{"formula": "4H-SiC", "sg": "P63mc", "case": "Ti on Si's site, 4H polytype, charge -1, spin 1/2, on the quasi-cubic site of Si, about C1 symmetry, nucleus: Si with 4 C at 1.84 to 1.91 Å, 3.02 Å from the atom with the most spin", "xc": "HSE06", "remark": "not fully relaxed; sensitive to the k-mesh; rough, as it's sensitive to the k-mesh; the isotropic part lacks core polarization", "principal ²⁹Si hyperfine value (smallest in size) [MHz]": -40.8, "principal ²⁹Si hyperfine value (middle in size) [MHz]": -41.3, "principal ²⁹Si hyperfine value (largest in size) [MHz]": -44.3}
{"formula": "low quartz (silicon dioxide)", "case": "Cu on the Si site, charge -2, spin 1/2, about C2 symmetry, nucleus: Si with 4 O at 1.55 to 1.65 Å, 3.12 Å from the atom with the most spin, mean of 2 alike", "xc": "HSE06", "remark": "the isotropic part lacks core polarization", "principal ²⁹Si hyperfine value (smallest in size) [MHz]": 0.78, "principal ²⁹Si hyperfine value (middle in size) [MHz]": 1.76, "principal ²⁹Si hyperfine value (largest in size) [MHz]": 2.94}
{"formula": "diamond cubic elemental silicon", "sg": "Fd-3m, cubic", "case": "N on a lattice site, charge 0, spin 1/2, about C3v symmetry, nucleus: Si with 4 Si at 2.35 Å, 3.73 Å from the atom with the most spin, mean of 3 alike", "xc": "HSE06", "remark": "the isotropic part lacks core polarization", "principal ²⁹Si hyperfine value (smallest in size) [MHz]": -28.2, "principal ²⁹Si hyperfine value (middle in size) [MHz]": -29.6, "principal ²⁹Si hyperfine value (largest in size) [MHz]": -40.6}
{"formula": "beta-trisilicon tetranitride", "case": "antisite N on the Si sublattice, charge -2, spin 1/2, about C1 symmetry, nucleus: Si with 4 N at 1.71 to 1.74 Å, 2.52 Å from the atom with the most spin", "xc": "HSE06", "remark": "the isotropic part lacks core polarization", "principal ²⁹Si hyperfine value (smallest in size) [MHz]": -46.1, "principal ²⁹Si hyperfine value (middle in size) [MHz]": -46.9, "principal ²⁹Si hyperfine value (largest in size) [MHz]": -56.7}